Calculated properties

CuTeSeCl (P2₁/c)
functional: r²SCAN+rVV10
u_rms(Se) along a at 298 K: 0.113 angstrom
b-axis RMS displacement of Se at 298 K: 0.134 angstrom
Se c-axis RMS displacement at 298 K: 0.128 angstrom
u_rms(Cl) along a at 298 K: 0.131 angstrom
b-axis RMS displacement of Cl at 298 K: 0.148 angstrom
Cl c-axis RMS displacement at 298 K: 0.133 angstrom

BaLiBS₃ (P2₁/c), negative charge carriers (e⁻)
functional: HSE06 + spin-orbit coupling
S at carrier concentration 1e+18 cm⁻³ and T = 900 K: -607 μV/K
S at carrier concentration 1e+19 cm⁻³ and T = 900 K: -409 μV/K
S at carrier concentration 1e+20 cm⁻³ and T = 900 K: -220 μV/K
S at carrier concentration 1e+21 cm⁻³ and T = 900 K: -87 μV/K